DFT results

* La3Bi2Te (P-3m1), (11-20) surface, 4.6 Å film: DFT-LDA electron work function 3.36 eV
* CdZnO2 (Pna21), (100) surface, 5.9 Å film: HSE γ_surf 0.78 J/m^2
* InGaSTe (R3m): TM effective mass of electrons 0.14 mₑ
* Sc6NiZn5 (Cmmm), (010) surface, 20.8 Å film: r2SCAN+rVV10 calculated band gap 0.00 eV